Simulation summary

Crystal & Symmetry & Case & Functional & Remark & Result \\
\hline
reaction SiH$_3$CH$_3$* → CH$_3$* + SiH$_3$* on Ru/Si-terminated CsCl-type RuSi(110) precovered with 14.4 Si per nm² & - & in-plane cell area 0.97 nm² & RPBE//rev-vdW-DF2 & it binds differently on the clean surface & energy of the transition state less that on the clean surface, both relative to the gas 1.75 eV \\
Ru at the Σ9 (114)[1-10] symmetric tilt grain boundary in bcc W & - & one solute atom per 0.85 nm² & RPBE & the same calculation in r2SCAN missed its lab check & segregation energy from a substitutional site in bulk W (negative if bound) (most stable site) -1.37 eV \\
TaI$_5$* → TaI$_4$* + I* on the Si-terminated TaSi$_2$(10$\bar{1}$2) surface with 6.5 CH$_3$/nm² preadsorbed & - & in-plane cell area 1.53 nm² & r2SCAN+rVV10//rev-vdW-DF2 & the same calculation in rev-vdW-DF2 missed its lab check on clean surfaces' barriers; the surface itself rearranges; any barrier to entering the layer is left out & energy of the transition state relative to the gas-phase reactant -0.92 eV \\
fully OH-covered Si-face 4H-SiC(0001) surface (one OH on each surface Si) & - & band of the bend of OH bonded to Hf and Si (the higher in wavenumber of 2 such; one mode per cell) at the reacting site after the step O-H* + Hf(NMe2)4 → O-Hf(NMe2)3* + HNMe2, in-plane cell area of 1.0 nm² & r2SCAN+rVV10 & an idealized termination; the product may have lower forms & harmonic wavenumber 1143 cm-1 \\
tetragonal (P42/nmc) phase of ZrO$_2$ doped with Gd on 12.5% of cation sites, with 3.12% of the O sites vacant for charge compensation & - & ε$_{xx}$ = ε$_{yy}$ = +2% referred to the polar phase's (001) plane, this phase's own lowest-energy orientation, one SQS realization, Zr$_{28}$Gd$_4$O$_{62}$ & r2SCAN & the same calculation in r2SCAN+rVV10 missed its lab check; the tetragonal cell is distorted, and is tetragonal only on average & mean static permittivity (at fixed strain) 20.9; static permittivity normal to the film (at fixed strain, with its fourfold axis in the film's plane) 22.5; lowest principal static permittivity (at fixed strain) 17.2; middle principal static permittivity (at fixed strain) 22.5; highest principal static permittivity (at fixed strain) 22.9 \\
the aqueous cleavage of the Si-B bond of SiF3-BH3⁻ (a cluster model of boron-doped silicon) by HF & - & 3 further explicit waters, etchant at 1 mol/L, associative path & r2SCAN-D4/SMD//B3LYP-D4 & this method missed its lab check; the change with temperature is unreliable & log10 of the Eyring rate per bond in s⁻¹ (80 °C, 1 mol/L of etchant) -4.5 \\
hexagonal La2O3 & P-3m1 & Ni on La's site, net spin 2 μB at charge -1 and 1 μB at charge -2, in a metastable form at charge -1 & r2SCAN & it has rearranged away from the named sites; the host also self-traps holes; such values missed their lab check & emission width at 0 K (hole capture at charge -2) 0.45 eV \\
NbN & P-6m2 & Zn migration by the vacancy mechanism, on N's site, paired with a vacancy of N & r2SCAN & - & Bader charge of Zn (in the lowest state) -0.77 e; magnetic moment of Zn (in the lowest state) 0 μB; relaxation volume (in the lowest state) 11.1 Å³; shortest Zn-Nb distance (in the lowest state) 2.33 Å; shortest Zn-N distance (in the lowest state) 2.92 Å \\